Computed values

* cubic TiS2 in Fd-3m: HSE06 hybrid DFT theoretical E_LUMO − E_HOMO 0.015 eV
* stannite Cu2ZnSnSe4, In_{Cu} center, 1 out of 10: DFT-LDA theoretical E_LUMO − E_HOMO 0.000 eV
* Li2BaSiSSe3 in Cm, Cl substituting for Se (site 1 of 2), 1 in 12: AM05 theoretical E_LUMO − E_HOMO 0.446 eV
* tetragonal ordered AlAs0.5Sb0.5 in I-42d, tetragonal, Pb_{Al} center, 1 out of 20: HSE06 hybrid DFT (remark: doubtful: a missing or small moment may come from starting with too little spin, or none) theoretical E_LUMO − E_HOMO 0.000 eV
* Rh2O3(II)-type Al2O3, Er_{Al} center, 1 out of 16: r2SCAN meta-GGA theoretical E_LUMO − E_HOMO 3.458 eV
* tetragonal ordered HgS0.5Se0.5 in I-42d, tetragonal, neutral Hg_{i} center, supercell size: 32 atoms: DFT (PBEsol) theoretical E_LUMO − E_HOMO 0.000 eV
* trigonal HfSn4S2Se8 in P3m1, trigonal, Fe_{Sn} center (site 2 of 4), 1 out of 12: HSE06 hybrid DFT (remark: doubtful: the run may have ended in a false, metastable or unconverged electronic or spin state) theoretical E_LUMO − E_HOMO 0.000 eV
* In2Al2BAs5 in R3m: r2SCAN+D3(BJ)-ATM theoretical E_LUMO − E_HOMO 0.000 eV